When Ta3NbNi2Si4 (space group Cm) is calculated with r2SCAN meta-GGA, the Nb–neighbour distance averaged over the 15 closest atoms is 2.903 Å and the Ta–neighbour distance averaged over the 15 closest atoms is 2.901 Å.

When ordered Ta<sub>0.5</sub>Nb<sub>1.5</sub>CoSi<sub>2</sub> (space group C2) is calculated with r2SCAN meta-GGA, the Nb–neighbour distance averaged over the 15 closest atoms is 2.905 Å and the Ta–neighbour distance averaged over the 15 closest atoms is 2.904 Å.